interstitial H in a non-crystalline In-Ga-Sn mixed oxide (In:Ga:Sn = 4:1:1 by moles of metal) (mean across sites) was studied in HISS (remark: a learned potential made the glass; not checked against measurements), where its lowest single-hop barrier (charge +1, the proton moves to another O) equals 0.93 eV.
The Si_{Ga}–Li_{Ga} complex in monoclinic gallium(III) oxide (energetically preferred configuration in each charge state) was studied in r2SCAN meta-GGA (remark: the supercell may bias an open shell's anisotropy; not checked against measurements), where its slope of the formation energy with tensile biaxial strain in the (001) plane (charge 0) equals 13 meV/% and its slope of the formation energy with tensile strain under uniaxial stress along [100] (charge 0) equals -19 meV/%.
Within HISS, the W_{Hf}–Si_{Hf} complex in monoclinic hafnia (P2_1/c) (M_tot = 1 μ_B at q = +1, M_tot = 2 μ_B at q = 0, metastable state at q = 0) (remark: such barriers missed their lab check, and real ones can be far lower) is found to have a Marcus capture barrier (electron capture at charge +1) of 0.27 eV.
the dissociation of Mo(NH3)(PF3)2* into Mo(NH3)(PF3)* and PF3* on Mo/N-terminated β-Mo2N(001) was studied in harmonic transition-state theory on r2SCAN+rVV10//rev-vdW-DF2 (remark: the same calculation in rev-vdW-DF2 missed its lab check on barriers; the path may rise further; only an estimate, as no saddle converged; further bonds break past the saddle), where its log10 of the forward rate constant in s⁻¹ (200 °C) equals 6.8, its log10 of the forward rate constant in s⁻¹ (300 °C) equals 8.2, its log10 of the forward rate constant in s⁻¹ (400 °C) equals 9.2 and its log10 of the backward rate constant in s⁻¹ (300 °C, per site at unit coverages) equals 13.1.
Within LAK on r2SCAN geometries, a Zn atom (bonded to 4 O; 3.72 Å from the defect) at interstitial H (charge -1; as a hydroxyl; nearest metals Zn at 2.3 Å, Zn at 2.5 Å, Ga at 2.6 Å, Ga at 2.6 Å and Zn at 2.7 Å) in amorphous In-Ga-Zn-O (In:Ga:Zn = 1:3:6) (remark: such values missed their lab check; a learned potential made the glass; it may ionize in a larger cell; metals trap two of the electrons, and in HSE06 such forms are almost never as stable as charge +1) is found to have a quadrupole coupling C_Q of ⁶⁷Zn of 18.6 MHz.
C on O's site next to Zn on Al's site in α-Al2O3 (R-3c) (charge -1, spin 1, about C1 symmetry) was studied in HSE06 hybrid DFT (remark: such values missed their lab check; not corrected for spin contamination), where its zero-field splitting D (spin-spin part only) equals 20312 MHz and its size of the zero-field splitting E (spin-spin part only) equals 192 MHz.
Within DD-r2SCAN + one-dimensional multiphonon theory with HSE06 coupling, the N_{O}–Mg_{Zn} complex in IGZO (P2/m) (cation-ordered structure, O site coordinated by 2 Ga + 2 Zn, average distance 1.99 Å, total magnetic moment 1 μB for q = +2 and 0 μB for q = +1, metastable configuration for q = +1) (remark: one charge is never the lowest (negative U); the pair isn't bound at some charges; such values missed their lab check badly, and real capture can be far faster) is found to have a direct multiphonon capture cross-section at 300 K (hole capture at charge +1) of 4.3e-20 cm².
Within one-shot HSE06 on r2SCAN+rVV10 orbitals and geometries, an unsupported 6-cation-layer ZrO2 (101) slab cleaved from the tetragonal P42/nmc phase (indexed on a 3.6 × 3.6 × 5.2 Å cell, with 2 H2O taken up on each face, doped with 1 Sr for Zr and 1 O vacancy per 45 Å² cell, dopants in the second cation layer) (remark: not checked against measurements; includes a lasting rearrangement of the host; sensitive to the arrangement of H; the k-mesh can miss a band edge) is found to have an ionisation energy (face near the dopants) of 6.85 eV, an ionisation energy (far face) of 7.71 eV, an electron affinity (face near the dopants) of 1.53 eV, an electron affinity (far face) of 2.38 eV and a calculated band gap (counting any surface states) of 5.33 eV.
Within r2SCAN meta-GGA, Sn on P's site in zinc-blende GaP (F-43m) (net spin 1 μB at charge 0 and 0 μB at charge -1) (remark: from an extrapolated curve; such barriers missed their lab check, and real ones can be far lower) is found to have a classical capture barrier from the configuration-coordinate curves (hole capture at charge -1) of 0.15 eV.
Within PBEsol ΔSCF on r2SCAN+rVV10 geometries, an O atom (in C5H7O2; bonded to C, and to 3 La of the surface) of reacted acetylacetone (enol) (split into C5H7O2 (on La) and H (on O)) on bare hexagonal La2O3(0001) (coverage 0.83 per nm²) (remark: its lab check passed, but had no case like this; other products may be lower; a little less sure, as it converged slowly) is found to have a core-level O 1s binding energy (from the vacuum level of the adsorbate-free surface, calibrated to one measured line) of 536.20 eV.
A Zn atom (bonded to 4 O; 2.31 Å from the defect) at interstitial H (charge -1; as a hydroxyl; nearest metals Zn at 2.3 Å, Ga at 2.4 Å, Zn at 2.9 Å, Ga at 2.9 Å and Ga at 3.1 Å) in amorphous gallium-zinc oxide (2:1 Ga:Zn) was studied in r2SCAN meta-GGA (remark: such values missed their lab check; a learned potential made the glass; metals trap two of the electrons; includes a lasting rearrangement of the glass), where its quadrupole coupling C_Q of ⁶⁷Zn equals -8.6 MHz and its field-gradient asymmetry η equals 0.79.
Within RPBE on rescaled r2SCAN geometries, an unsupported (110) film with a thickness of 0.42 nm, made of purple plague (Fm-3m) (2-layer slab at 300 K, current in the [001] direction) (remark: not checked against measurements) is found to have a ballistic conductance per width (Fermi level shifted by -0.2 eV) of 4.03 G₀/nm, a ballistic conductance per width (Fermi level shifted by -0.1 eV) of 3.78 G₀/nm, a ballistic conductance per width (Fermi level shifted by +0.1 eV) of 3.97 G₀/nm and a ballistic conductance per width (Fermi level shifted by +0.2 eV) of 4.17 G₀/nm.